We ran r²SCAN on the (001) surface plane of CoGaSrZn<sub>2</sub> (P4/mmm) (outermost layer half a plane of SrGa, subsurface CoZn<sub>2</sub>) and found that its workfunction is 3.24 eV.
We ran r²SCAN on the (101) surface plane of CCrGeMn<sub>2</sub> (I4/mcm) (outermost layer C, subsurface Mn) and found that its workfunction is 4.84 eV.
We ran r²SCAN on the (110) surface plane of MnPt<sub>5</sub> (C2/m) (outermost layer half a plane of Pt, subsurface Mn) and found that its workfunction is 4.56 eV.
When the (100) surface plane of Ho<sub>5</sub>Mg<sub>24</sub> (I-43m) (outermost layer half a plane of Mg, subsurface Ho) is calculated with r²SCAN, the workfunction is 3.17 eV.